DFT results

1. Co4IrZr [F-43m], point defect Ni_Co, substitution level 1/16: HSE (remark: doubtful: it includes the strain energy of another functional's geometry) ΔE_sub -1.2 eV
2. AlBNP [R3m], point defect Cd_Al, substitution level 1/13: r2SCAN+rVV10 ΔE_sub 3.1 eV
3. Pd5Ti3 [P4/mmm], point defect Ge_Ti (next to 10 Pd and 4 Ti), substitution level 1/12: GGA-PBEsol ΔE_sub 0.9 eV
4. In5Ga2As3Sb4 [Cm], Ge substituting for Ga (next to 1 As and 3 Sb), 1 in 6: r2SCAN+D3(BJ) (remark: doubtful: it includes the strain energy of another functional's geometry) ΔE_sub 1.0 eV
5. layered perovskite dipotassium tetrafluorozincate, point defect Cl_F (6-fold site), substitution level 1/20: optPBE-vdW (remark: doubtful: it includes the strain energy of another functional's geometry) ΔE_sub 2.5 eV
6. BaRh2In9 [P6/mmm], Ag substituting for Rh, 1 in 4: MS-B86bl (remark: doubtful: it includes the strain energy of another functional's geometry) ΔE_sub 1.9 eV
7. ZrCo3B2 [R-3m], Ta substituting for Zr (site 1 of 2), 1 in 6: r²SCAN ΔE_sub 0.5 eV
8. Bi2Ca2O7 [Imma], point defect Sb_Bi (site 1 of 2), substitution level 1/8: r²SCAN (remark: doubtful) ΔE_sub -2.5 eV
9. SnGe3O8 [P2/m], Cl substituting for O (site 3 of 4), 1 in 32: MACE-MPA-0+D3(BJ) (machine-learned potential) ΔE_sub 3.2 eV
10. T′-La2CuO4 [I4/mmm], P substituting for O (4-fold site), 1 in 20: GGA-PBEsol ΔE_sub 6.3 eV
11. Al6Rh2CoRu3 [Cmmm], point defect Ni_Co, substitution level 1/4: SOGGA ΔE_sub -0.3 eV
12. SnTiBa2O6 [Amm2], point defect Sr_Ba, substitution level 1/6: HSE (remark: doubtful: it includes the strain energy of another functional's geometry) ΔE_sub 0.0 eV
13. ordered Hf1.25Zr0.25Ti0.5N [P1], point defect B_N (next to 3 Hf, 2 Ti and 1 Zr), substitution level 1/12: GGA-PBEsol ΔE_sub 2.8 eV
14. Sc3C2 [R-3c], point defect Lu_Sc, substitution level 1/18: SevenNet-l3i5 (machine-learned potential) ΔE_sub 0.3 eV
15. chalcopyrite-type CuPN2, point defect Sn_Cu, substitution level 1/8: GGA-PBEsol ΔE_sub 4.5 eV
16. rhombohedral perovskite lanthanum aluminum oxide, point defect Ti_La, substitution level 1/8: HSE (remark: doubtful: it includes the strain energy of another functional's geometry) ΔE_sub 3.8 eV
17. ordered Ba2.5Ca0.5Mg2 [P4/mmm], point defect In_Mg (site 2 of 2), substitution level 1/16: r2SCAN+SOC (remark: doubtful: it includes the strain energy of another functional's geometry) ΔE_sub -1.1 eV
18. distrontium stannate (Sr2SnO4) [P4_2/ncm], point defect Hf_Sn, substitution level 1/4: r2SCAN+rVV10 ΔE_sub -5.6 eV
19. Mo7TaN8 [Cm], point defect C_N (site 5 of 6), substitution level 1/16: r²SCAN ΔE_sub 1.1 eV
20. Rh6SrAs4 [P-6m2], point defect Ge_As (9-fold site), substitution level 1/12: TM (remark: doubtful: it includes the strain energy of another functional's geometry) ΔE_sub -0.4 eV
21. Ti5HfN6 [P4/mmm], point defect O_N (site 3 of 4), substitution level 1/24: SevenNet-l3i5 (machine-learned potential) ΔE_sub -1.4 eV
22. AlZr5C2 [P-6m2], point defect Pb_Al, substitution level 1/4: PET-MAD-S 1.6 (machine-learned potential) ΔE_sub -0.3 eV
23. CdPb4Se2Te3 [Cm], point defect P_Se (next to 3 Cd and 3 Pb), substitution level 1/6: GGA-PBEsol ΔE_sub 1.6 eV
24. Cd5MgSeTe5 [Pm], point defect As_Te (site 1 of 5), substitution level 1/10: GGA-PBEsol ΔE_sub 1.4 eV